Computed values

aqueous equilibrium [WO4]²⁻ + H3PO4 + H2O ⇌ [WO2(HPO4)(OH)2(H2O)]²⁻, ligand, in any protonation state: phosphate | ωB97M-V/SMD//B3LYP-D4 with 12 explicit outer waters (remark: not checked against measurements, and ωB97M-V/SMD's mean absolute error on binding constants is 1.8 log units) | log10 equilibrium constant (25 °C) 6.8 | standard molar Gibbs energy of reaction at 25 °C -38.9 kJ mol⁻¹
the aqueous equilibrium [Ge(HO2)(OH)4]⁻ + H2O2 ⇌ [Ge(HO2)2(OH)3]⁻ + H2O, ligand, in any protonation state: peroxide | r2SCAN-D4/SMD//B3LYP-D4 with no outer waters (remark: not checked against measurements, and ωB97M-V/SMD's mean absolute error on binding constants is 8.1 log units) | log10 equilibrium constant (25 °C) 0.5
[TiO(OH)₄]²⁻(aq) + C₂H₂O₄(aq) ⇌ [TiO(C₂O₄)(OH)₂]²⁻(aq) + 2 H₂O, ligand, in any protonation state: oxalate | ωB97M-V/SMD//B3LYP-D4 with 12 explicit outer waters plus a DLPNO-CCSD(T) correction found without them (remark: not checked against measurements, and ωB97M-V/SMD's mean absolute error on binding constants is 1.8 log units) | log10 equilibrium constant (25 °C) 18.0
reaction [SiO(OH)₃]⁻ + C₄H₆O₅ ⇌ [Si(C₄H₄O₅)(OH)₃]⁻ + H₂O in aqueous solution, ligand, in any protonation state: L-malate | PBE0-D3(BJ)/SMD//B3LYP-D4 with no outer waters (remark: not checked against measurements, and ωB97M-V/SMD's mean absolute error on binding constants is 8.1 log units) | log10 equilibrium constant (25 °C) 10.0
[HfCl₃(OH)₃]²⁻(aq) + Cl⁻(aq) + H⁺(aq) ⇌ [HfCl₄(OH)₂]²⁻(aq) + H₂O | ωB97M-V/SMD//B3LYP-D4 with 12 explicit outer waters plus a DLPNO-CCSD(T) correction found without them (remark: not checked against measurements, and ωB97M-V/SMD's mean absolute error on binding constants is 1.8 log units) | log10 equilibrium constant (25 °C) 2.6
reaction [WO₂(OH)₂(H₂O)₂] + Cl⁻ + H⁺ ⇌ [WO₂Cl(OH)(H₂O)₂] + H₂O in aqueous solution | ωB97M-V/SMD//B3LYP-D4 with 12 explicit outer waters plus a DLPNO-CCSD(T) correction found without them (remark: not checked against measurements, and ωB97M-V/SMD's mean absolute error on binding constants is 1.8 log units) | log10 equilibrium constant (25 °C) -0.2
complexation of aqueous Ti(OH)₄(H₂O)₂ by C₆H₆O₃ to form Ti(C₆H₅O₃)(OH)₃(H₂O) plus 2 H₂O, ligand, in any protonation state: maltolate | r2SCAN-D4/SMD//B3LYP-D4 with no outer waters (remark: not checked against measurements, and ωB97M-V/SMD's mean absolute error on binding constants is 8.1 log units) | log10 equilibrium constant (25 °C) 10.5
formation of [MoO₂(H₃SiO₄)(OH)(H₂O)₂] from [MoO₂(OH)₂(H₂O)] and H₄SiO₄ in aqueous solution, ligand, in any protonation state: silicate | DLPNO-CCSD(T)/CBS//B3LYP-D4 plus ωB97M-V/SMD solvation with no outer waters (remark: not checked against measurements, and ωB97M-V/SMD's mean absolute error on binding constants is 8.1 log units) | log10 equilibrium constant (25 °C) 0.5
the aqueous equilibrium [Hf(OH)4(H2O)2] + H2NSO3⁻ + H⁺ ⇌ [Hf(H2NSO3)(OH)3(H2O)2] + H2O, ligand, in any protonation state: sulfamate | PBE0-D3(BJ)/SMD//B3LYP-D4 with 12 explicit outer waters (remark: not checked against measurements, and ωB97M-V/SMD's mean absolute error on binding constants is 1.8 log units) | log10 equilibrium constant (25 °C) 3.9
aqueous-phase complexation reaction Ti(OH)₄(H₂O)₂ + H₂PO₂⁻ + H⁺ ⇌ Ti(H₂PO₂)(OH)₃(H₂O)₂ + H₂O, ligand, in any protonation state: hypophosphite | r2SCAN-D4/SMD//B3LYP-D4 with no outer waters and a literature proton hydration energy (remark: not checked against measurements, and ωB97M-V/SMD's mean absolute error on binding constants is 8.1 log units) | log10 equilibrium constant (25 °C) 11.4
ligand-exchange equilibrium [MoO₂F₂(H₂O)₂] + HF ⇌ [MoOF₃(OH)(H₂O)] + H₂O in water | ωB97M-V/C-PCM//B3LYP-D4 with no outer waters (remark: not checked against measurements, and ωB97M-V/SMD's mean absolute error on binding constants is 8.1 log units) | log10 equilibrium constant (25 °C) -3.2
complexation of aqueous NbO(OH)₃(H₂O)₂ by C₃H₄O₄ to form NbO(C₃H₂O₄)(OH)(H₂O)₂ plus 2 H₂O, ligand, in any protonation state: malonate | ωB97M-V/SMD//B3LYP-D4 with no outer waters (remark: not checked against measurements, and ωB97M-V/SMD's mean absolute error on binding constants is 8.1 log units) | log10 equilibrium constant (25 °C) 4.0 | standard molar Gibbs energy of reaction at 25 °C -23.0 kJ mol⁻¹